First-principles data

When a dilute P dopant in NbTi3C2 in R-3m is calculated with r²SCAN, the solution energy of P on the C site is -1.73 eV, the heat of solution of phosphorus on the carbon sublattice at the solubility limit is 1.77 eV and the misfit volume of substitutional phosphorus on the carbon sublattice is 7.4 Å^3.
We ran r²SCAN on a dilute P solute in TaNb2C3 in C2/m and found that its solution energy of P on the C site is 1.62 eV, its heat of solution of phosphorus on the carbon sublattice at the solubility limit is 2.66 eV and its misfit volume of substitutional phosphorus on the carbon sublattice is 10.2 Å^3.